Computed values

Q: What does r²SCAN+rVV10 give for CsLiPb2Cl6 [P1]?
A: The atomic volume is 30.6 Å^3/atom.

Task: estimate the r2SCAN result for Sr2ZnPtO6 [R-3].
Answer: Zn 3d PDOS per atom integrated over occupied states 9.9, band center ε_3d − EF of occupied Zn states -4.87 eV, Pt 5d PDOS per atom integrated over occupied states 7.1, band center ε_5d − EF of occupied Pt states -5.18 eV, O 2p PDOS per atom integrated over occupied states 5.1 and band center ε_2p − EF of occupied O states -2.58 eV

Q: What does r²SCAN+U give for Sr3FeTiO7 [I4mm]?
A: The fractional change in magnetic moment per fractional change in volume is 0.25 and the bulk modulus of elasticity is 145 GPa.

Q: What does r2SCAN give for Mg8Zn2Ga [C2/m]?
A: The nearest-neighbour bond length d(Mg–Zn) is 2.73 Å and the nearest-neighbour bond length d(Mg–Ga) is 2.82 Å.

Task: estimate the r2SCAN result for Sn2AsP [Amm2].
Answer: product of resistivity and electron mean free path along the least favourable axis 78.4 ×10⁻¹⁶ Ω m²

Task: estimate the r2SCAN result for Nb2RhAl3 [P63/mmc].
Answer: bare Drude plasma energy 3.30 eV, smallest eigenvalue of the unscreened plasma frequency tensor 2.93 eV, first (lowest) plasmon energy 19.95 eV, solar absorptance at zero transmittance 42 %, fraction of daylight transmitted by a 10-nm-thick film 23 % and spectral width of the indefinite-permittivity range 0.00 eV

Task: estimate the r2SCAN result for Zr2AgGa2 [C2/m].
Answer: main component Vzz of the EFG tensor at Ag -4.36 ×10²¹ V/m² and Ag quadrupolar asymmetry parameter ηQ 0.94

Q: What does r²SCAN + SOC give for C10H22O4SeSn2 [P-1]?
A: The valence-band spin splitting is 0.00 meV, the coefficient α of the SOC-induced valence-band spin splitting is 0.00 eV Å, the CB spin splitting is 0.00 meV and the SOC-induced spin-splitting parameter α (conduction band) is 0.00 eV Å.

Q: What does r2SCAN give for TiCr3Ge2C2 [P3m1]?
A: The computed bandgap is 0.00 eV.

Task: estimate the r2SCAN result for La4AgC [C2/c].
Answer: plasma frequency 1.94 eV, Fermi-surface rms average of vF 2.02 ×10⁵ m/s, figure of merit ρ0λ 28.4 ×10⁻¹⁶ Ω m², ωp,min 1.78 eV, maximum Drude plasma frequency 2.11 eV and ρλ product along the best axis 24.1 ×10⁻¹⁶ Ω m²

Task: estimate the r²SCAN+rVV10 result for Nb2NiSe4S2 [C2/m].
Answer: band center ε_3p − EF of occupied S states -3.27 eV

Task: estimate the r²SCAN+rVV10 result for Tl3Ce3NpSe8 [R-3m].
Answer: E_above_hull 32 meV per atom, cohesive energy 4.67 eV per atom, mass density 6.49 g/cm3 and SOC-corrected formation energy -1.530 eV per atom

Task: estimate the r2SCAN result for Pd8AgGe2 [Immm].
Answer: imaginary part of the dielectric constant due to interband transitions at 3 eV 10 and imaginary part of the dielectric constant due to interband transitions at 5 eV 5.4

Task: estimate the HSE06 result for Li2TlTmCl6 [R-3] (remark: 4f levels left out).
Answer: computed minimum vertical gap between the valence and conduction bands 5.87 eV

Q: What does r²SCAN+rVV10 give for C8H24Cl2CuN4O8 [P-1]?
A: The mean net atomic charge of N from Bader analysis is -1.10 e, the mean net atomic charge of H from Bader analysis is 0.12 e, the mean net atomic charge of Cu from Bader analysis is 1.05 e, the mean net atomic charge of C from Bader analysis is 0.30 e, the mean net atomic charge of O from Bader analysis is -1.06 e and the mean net atomic charge of Cl from Bader analysis is 3.30 e.

Q: What does r2SCAN give for Ti2NbRh5 [Pbam]?
A: The imaginary part of the dielectric constant due to interband transitions at 3 eV is 31 and the imaginary part of the dielectric constant due to interband transitions at 5 eV is 11.